DFT results

reaction C6H6* → CHCHCHCHCHCH* on W(110) by harmonic transition-state theory on rev-vdW-DF2 (remark: this method missed its lab check on barriers) -> log10 of the forward rate constant in s⁻¹ (200 °C) 3.1, log10 of the forward rate constant in s⁻¹ (300 °C) 4.8, log10 of the forward rate constant in s⁻¹ (400 °C) 6.0, log10 of the backward rate constant in s⁻¹ (300 °C) 0.0, log10 of the reaction probability per collision from the gas (300 °C) 0.0
the gas-phase reaction Sr(C5Me5)2 + NH3 → Sr(C5Me5)(NH2) + C5Me5H by ωB97M-V//PBE0-D3(BJ) (remark: not checked against measurements; the saddle lies below the separated products; the barrier from the reactants' complex may be much higher) -> activation enthalpy at 298 K (one step, from separated reactants) 63.3 kJ/mol, Gibbs energy of activation at 298 K and 1 bar (one step, from separated reactants) 109 kJ/mol, Gibbs energy of activation at 500 K and 1 bar (one step, from separated reactants) 140 kJ/mol, Gibbs energy of activation at 700 K and 1 bar (one step, from separated reactants) 170 kJ/mol
dissociation step *CCHCHC(O)CHC → *CHCHC + *CCHCO on the (10-15) facet of Ru by RPBE//rev-vdW-DF2 (remark: not checked against measurements) -> reaction energy (each species adsorbed separately) -0.52 eV
ferroelectric Pca2_1 Hf₀.₅Zr₀.₅O₂(111) film sandwiched between Ru(0001) electrodes under short-circuit conditions, 6 cation planes thick, ordered alloy, hcp Ru strained to fit the film, abrupt single-domain model, polarization counted from cubic fluorite, with 1/2 O added and 1/2 H added for each outermost cation at its top interface, polarized toward the top interface by PBEsol on r²SCAN+rVV10 geometries (remark: not checked against measurements; the film became distorted at an interface) -> shift of the top interface's electron barrier from the stoichiometric interface's 0.53 eV
silicon (100) surface in the 2×1 reconstruction with one fluorine atom at each end of every dimer, etch step (*Si)2(*SiF)Si• + CH3Cl(g) → (*Si)2(*SiF)SiCl + CH3(g) (the dangling bond taking Cl from CH3Cl), supercell cross-section 1.18 nm² by r²SCAN+rVV10 -> length of the new Si-Cl bond in the product 2.06 Å
CH₃C(CH)OH* → CH₃C(CH)O* + H* on Ir(111) by r²SCAN+rVV10//rev-vdW-DF2 (remark: the same calculation in rev-vdW-DF2 missed its lab check) -> activation barrier from the adsorbed reactant 0.66 eV
hydroxylated monoclinic ZrO2(-111), with 4.5 bridging OH per nm², reaction O-H* + Hf(MeCp)2Me2 → O-Hf(MeCp)2Me* + CH4 (Hf(MeCp)2Me2 = dimethylbis(methylcyclopentadienyl)hafnium), 1.33 nm² cell by rev-vdW-DF2//r²SCAN+rVV10 (remark: r2SCAN+rVV10 missed its lab check on barriers; a lower path may exist) -> activation barrier (from the adsorbed state) 0.49 eV, transition-state energy (relative to the separated reactants) -0.43 eV
CH3O adsorbed on Al-terminated θ-CuAl2(001) by optB88-vdW//rev-vdW-DF2 (remark: the same calculation in rev-vdW-DF2 missed its lab check) -> formation energy (against CH4(g), H2O(g) and H2(g)) -0.58 eV